DFT results

crystal, space group, method, cell volume per atom [A^3/atom]
triclinic potassium lithium copper fluoride KLi2CuF8, "P-1, triclinic", r2SCAN, 12.2